DFT results

PBEsol predicts that rhombohedral LuSc2AlO6 (R3) has a ΔHf of -3.4 eV atom⁻¹.

HSE06 predicts that rhombohedral CsRb2Na3Sb2 (R-3m) has a mass per unit volume of 2.922 g/cm³, a mean nearest-neighbour (NN) spacing of 3.338 Å, a lattice parameter along the a axis of 6.778 Å, a cell parameter along the c axis of 26.41 Å and an average nearest-neighbor distance at the 3-coordinate Sb site of 3.023 Å.